Simulation summary

Compound  Case  Theory  Average AIM (Bader) charge of Sc [e]  Average AIM (Bader) charge of Hf [e]  Average AIM (Bader) charge of Zr [e]  Average AIM (Bader) charge of O [e]  Average AIM (Bader) charge of H [e]
Hf0.5Zr0.5O2 in the monoclinic P21/c phase, Sc substituting on 6.25% of cation sites and H on 3.12% of anion sites  stress-free, one quasi-random Hf15Zr15Sc2O62H2 cell  r²SCAN+rVV10  2.11  2.71  2.68  -1.35  -0.63